formula; space group; system; method; result
NaTlSe2; P-6m2; -; PET-OMAD-S (machine-learned potential); minimum optical phonon frequency ω_min at the Γ point (imaginary modes negative) 22.92 cm^-1
monoclinic CGe2Pb3Si2; Cm; -; PBEsol; ΔH_f 0.55 eV per atom
orthorhombic PdNiAuIn; Pmmm; (001) plane strained biaxially by -1%; r²SCAN; "lattice parameter a 3.747 Å; cell length b 3.969 Å; lattice constant c 4.146 Å; crystal density 12.84 g cm⁻³; mean nearest-neighbour distance 2.729 Å; distance from gold to the closest atom in its first coordination shell 2.729 Å"
tetragonal Zr2TiSn; P4/mmm; -; HSE06; cell volume per atom 20.8 A^3/atom